First-principles data

r2SCAN, from the Fermi surface gives BaIrSi (barium iridium silicide) (space group P4/nmm) a mean plasma energy ħω_p from r²SCAN of 3.00 eV.